Computed values

compound & space group & case & theory & remark & result \\
\hline
BiSbTe$_3$ & No. 10 & point defect Mg$_\text{Sb}$, ordered alloy & HSE06 + a hydrogenic model with r²SCAN's band mass & an unsure finite-size correction; spin-orbit coupling matters here, and is left out; this method missed its lab check & transition level above valence band (0/-1) 0.00 eV; transition level below conduction band (0/-1) 0.63 eV \\
surface-hydroxylated m-ZrO$_2$($\bar{1}$11) (4.5 OH_br/nm²) & - & Zr atom (in C7H10NZr; bonded to N and 6 C, and to 2 O of the surface) of the adsorbed product of the step O-Zr(C5H5)(NMe2)2* → O-Zr(C5H5)(NMeCH2)* + HNMe2 (earlier: ZrCp(NMe2)3 binds at O-H and loses NMe2 as HNMe2), areal coverage of 0.75 per square nanometer & r²SCAN on r²SCAN+rVV10 geometries & the product may have lower forms & Bader charge of Zr (ground state) 2.25 e; Bader charge of Zr (with the core hole, counting its charge) 2.16 e; adsorbate's gain of Bader electrons with the core hole (which overstates the charge transfer) 0.41 \\
hexagonal lanthanum oxide & - & Zr$_\text{La}$-Si$_\text{La}$ pair, charge +2, atom: Si with 4 O at 1.63 to 1.68 Å, part of the defect & HSE06 ΔSCF on r²SCAN geometries & such values missed their lab check; the frozen core may make Si's shifts 10 to 20% too large & core-level Si 2p binding-energy shift (relative to Si on La's site at charge +1) 0.04 eV \\
Al(CH$_3$)$_2$Cl + CH$_3$CH$_2$OH → Al(CH$_3$CH$_2$O)(CH$_3$)$_2$ + HCl (gas-phase protonolysis) & - & - & collision-limit rate theory on PBE0-D3(BJ)//ωB97X-D3(BJ) & the same calculation in ωB97M-V missed its lab check on rates; no saddle was found, and the real rate may be far lower & log10 of an upper bound on the rate constant in cm³ molecule⁻¹ s⁻¹ (100 °C, high-pressure limit) -14.9; log10 of an upper bound on the rate constant in cm³ molecule⁻¹ s⁻¹ (200 °C, high-pressure limit) -13.9; log10 of an upper bound on the rate constant in cm³ molecule⁻¹ s⁻¹ (300 °C, high-pressure limit) -13.3; log10 of an upper bound on the rate constant in cm³ molecule⁻¹ s⁻¹ (400 °C, high-pressure limit) -12.9 \\
acid hydrolysis of the In–As bond in the InAs cluster model In(OH)$_2$(H$_2$O)-AsH$_2$ by aqueous H$_3$O⁺ & - & reactants plus 4 explicit H2O, etchant conc. 1 M, hydrolysis route & ωB97M-V/SMD//B3LYP-D4 & this method missed its lab check; the metal has fewer neighbors than in many solids, so may react far more easily than its film; the metal may hold too few waters; ωB97M-V's barriers on metals are below measured ones & gas-phase electronic part of the Gibbs energy barrier at 25 °C 195.6 kJ/mol; continuum solvation part of the Gibbs energy barrier at 25 °C -80.1 kJ/mol; zero-point part of the Gibbs energy barrier at 25 °C -19.5 kJ/mol; thermal enthalpy part of the Gibbs energy barrier at 25 °C -0.4 kJ/mol; entropic (-TΔS) part of the Gibbs energy barrier at 25 °C 0.2 kJ/mol \\
amorphous indium-gallium oxide (1:2 In:Ga) & - & 20 O atoms (those within 4 Å of the defect) at an O vacancy with one H 3.4 Å away (charge +1; as H on metal; the missing O was bonded to 1 In and 3 Ga; the metals nearest to the vacant site are Ga at 1.8 Å, Ga at 2.0 Å, Ga at 2.2 Å, In at 2.7 Å and Ga at 3.3 Å) & r²SCAN & not checked against measurements; a learned potential made the glass; without the cell's charged background, about 0.2 eV higher per unit of positive charge & mean initial-state O 1s binding-energy shift (relative to the same atoms without the defect) 0.06 eV \\
In-Ga-Zn oxide (amorphous, 10:1:1 metal atomic ratio) & - & Ga atom (bonded to 5 O; 3.02 Å from the defect) at an O vacancy (charge +2; the missing O was bonded to 2 In and 1 Zn; nearest metals Zn at 2.2 Å, In at 2.3 Å, In at 2.9 Å, Ga at 3.0 Å and In at 3.6 Å) & HSE06 on r²SCAN geometries & such values missed their lab check; a learned potential made the glass & quadrupole coupling C_Q of ⁷¹Ga -10.1 MHz \\
regular bond between Si and O near the interface of nitrided SiO$_2$/Si(001) & - & 0.9 Å into the amorphous SiO2 from interface 1, total charge 0, reaction: among the atoms of Si-O + HF, a step that breaks F-H and forms Si-F and O-H & r²SCAN+rVV10 + transition-state theory with a kT/h prefactor & one path at one site in one model; a more direct path may be much lower; not checked against measurements & log10 of the zero-point-corrected forward rate per second (at 125 °C) -7.7; log10 of the zero-point-corrected forward rate per second (at 400 °C) 1.0; log10 of the zero-point-corrected reverse rate per second (at 125 °C) 5.1; log10 of the zero-point-corrected reverse rate per second (at 400 °C) 8.5 \\
decomposition of chemisorbed or physisorbed CH$_2$N(CH)CH$_2$CH$_2$N to surface-bound CHN(CH)CH$_2$CH$_2$N and H on Co/Si-terminated CoSi$_2$(110) & - & - & optB88-vdW//rev-vdW-DF2 & the same calculation in rev-vdW-DF2 missed its lab check & activation barrier from the adsorbed reactant 0.62 eV \\
hydroxylated monoclinic HfO2(001), with 7.6 bridging OH per nm² & - & reaction O-AlMeCl* + H2O → O-AlCl(OH)* + CH4 (co-reactant's ligand exchange; following O-H* + AlMe2Cl → O-AlMeCl* + CH4; the grafted Al is bonded to two O and one OH of the surface), 1.06 nm² cell & transition-state theory on RPBE//r²SCAN+rVV10 & r2SCAN+rVV10 missed its lab check on barriers; the barrier may be largely the molecule's release from another site & log10 of the rate of crossing the barrier in s⁻¹ (from the gas at 1 Torr, per free site, 200 °C) -5.5; log10 of the rate of crossing the barrier in s⁻¹ (from the gas at 1 Torr, per free site, 300 °C) -4.2; log10 of the rate of crossing the barrier in s⁻¹ (from the gas at 1 Torr, per free site, 400 °C) -3.3; log10 of the rate constant of crossing the barrier in s⁻¹ (from the adsorbed state, 100 °C) 0.4; log10 of the rate constant of crossing the barrier in s⁻¹ (from the adsorbed state, 200 °C) 3.0; log10 of the rate constant of crossing the barrier in s⁻¹ (from the adsorbed state, 300 °C) 4.7 \\
α-In$_2$Se$_3$-structured In$_2$S$_3$ bilayer, back to back with the fourfold sides outermost, AbBcA BaCcB → AbBcA CbAaC sliding & - & 8 GPa out-of-plane compression, bottom-to-top site notation, anions capitalized & LDA & not checked against measurements; a layer's own planes slip at some shifts, so it may keep its form only by symmetry & lattice constant (fixed at the lone layer's) 3.824 Å; change in the electrostatic potential step (vacuum above minus below) -90.3 mV; switchable 2D polarization (half the magnitude of the change in the vertical dipole per area) 0.400 pC/m \\
gaseous WSF2 & - & name: difluorosulfidotungsten & binary-encounter-Bethe (BEB) theory on G0W0 levels//ωB97X-D3(BJ) & not checked against measurements & peak total electron-impact ionization cross section 10.9 Å²; electron energy at the peak of the ionization cross section 78 eV \\
HF$_2$⁻-mediated Ge–O bond cleavage in Ge(GeH$_3$)$_2$(OH)–OGeH$_3$ in water, a cluster model of germanium's native oxide & - & with 3 extra explicit water molecules and 1 M etchant, via an associative route & LC-ωPBE-D3(BJ)/SMD//B3LYP-D4 & this method missed its lab check; no saddle was found, so a constrained structure stands in for it; in ωB97M-V/SMD it lies below a neighboring minimum, so is no barrier from that side & Gibbs energy of the second transition state relative to the separated reactants (Ge-O breaks, 25 °C) 35.0 kJ/mol \\
NiCl$_2$* on N(CH$_3$)$_2$-precovered Ni-terminated δ-Ni$_2$Si(100) (cell axes ordered b < a < c, 3.8 N(CH$_3$)$_2$ per nm²) & - & cell cross-section 1.05 nm^2 & rev-vdW-DF2 & the surface itself rearranges; the layer rearranges into a higher form than its reference, and a lower one may exist & shortest bond from adsorbate Ni to surface Si 2.27 Å; shortest bond from adsorbate Ni to surface Ni 2.49 Å; shortest bond from adsorbate Cl to surface Ni 2.37 Å; longest Ni-Cl bond length within the adsorbate 2.33 Å \\
decomposition of chemisorbed or physisorbed RuH(PF$_3$) to surface-bound Ru(PF$_3$) and H on Al/Ru-terminated RuAl(110) & - & - & r²SCAN+rVV10//rev-vdW-DF2 & the same calculation in rev-vdW-DF2 missed its lab check; a ligand is bound by another atom than usual; the barrier may be far too high, as the path may not begin at the reactant's lowest pose; the slab's lower magnetic state isn't used & activation barrier from the adsorbed reactant 0.66 eV \\
clean (110)-oriented InAs surface & - & reaction AsH3(g) → AsH2* + H* (dissociative adsorption; AsH2 goes to the In atom and H to the As atom) at two bonded surface atoms (bare In and bare As), periodic surface cell, 1.57 nm² & rev-vdW-DF2//r²SCAN+rVV10 & not checked against measurements & adsorption energy before reaction (negative if bound) -0.45 eV; reaction energy (from the separated reactants to the product) -0.56 eV \\